{"compound": "NaSrAlTiO5", "space_group": "C2", "method": "r2SCAN", "net moment [μB/atom]": 0.00}
{"compound": "PtTiO4", "space_group": "P2_1/m", "method": "HSE06", "computed band gap [eV]": 2.55}
{"compound": "InSeBr", "space_group": "P2_1/c", "method": "HSE06+D3", "volume [Å³/atom]": 27.2}
{"compound": "ReAlSi", "space_group": "I4mm", "system": "temperature: 300", "method": "Boltzmann equation in PET-MAD, on a structure that the potential relaxed and DFT didn't", "share of the lattice thermal conductivity that is tunnelling between modes at 300 K by the Boltzmann equation in a learned potential [%]": 0.36, "share of the heat-carrying phonons' scattering that is by four-phonon collisions at 300 K by the Boltzmann equation in a learned potential [%]": 2.5, "free path beyond which half of the heat is carried at 300 K by the Boltzmann equation in a learned potential [nm]": 56.4, "lattice thermal conductivity along a at 300 K by the Boltzmann equation in a learned potential [W/(m K)]": 22.41, "lattice thermal conductivity along b at 300 K by the Boltzmann equation in a learned potential [W/(m K)]": 22.41, "lattice thermal conductivity along c at 300 K by the Boltzmann equation in a learned potential [W/(m K)]": 21.05}
{"compound": "RuPS", "space_group": "P2_1/c", "system": "(001) surface plane", "method": "r2SCAN+rVV10", "surface energy [J/m2]": 1.64}
{"compound": "LiGa6Si", "space_group": "Imma", "method": "AMSET without the carriers' screening of phonons (r2SCAN's bands fitted to HSE06's, with spin-orbit coupling)", "mobility of holes at 900 K by AMSET [cm²/(V s)]": 64, "peak power factor with holes at 900 K by AMSET [μW/(cm K²)]": 48.5, "Seebeck coefficient with 10¹⁹ holes per cm³ at 900 K by AMSET [μV/K]": 436, "peak figure of merit with holes at 900 K for an assumed lattice": 2.03, "mobility of holes at 900 K by AMSET along the second-best axis [cm²/(V s)]": 57, "rate at which polar phonons scatter holes in the pure crystal at 900 K [per ps]": 52.8}
{"compound": "Cs2AuCl", "space_group": "Fm-3m", "method": "r2SCAN", "net moment [μB/atom]": 0.00}
{"compound": "MnScAsO6", "space_group": "P312", "system": "temperature: 300", "method": "r2SCAN+U", "remark": "without scattering by spins", "lattice thermal conductivity in its best direction at 300 K by the Boltzmann equation in r2SCAN+U [W/(m K)]": 20.15, "mean lattice thermal conductivity with one isotope of each element at 300 K by the Boltzmann equation in r2SCAN+U [W/(m K)]": 17.59, "lattice thermal conductivity along a at 300 K by the Boltzmann equation in r2SCAN+U [W/(m K)]": 20.15, "lattice thermal conductivity along b at 300 K by the Boltzmann equation in r2SCAN+U [W/(m K)]": 20.15, "lattice thermal conductivity along c at 300 K by the Boltzmann equation in r2SCAN+U [W/(m K)]": 12.42}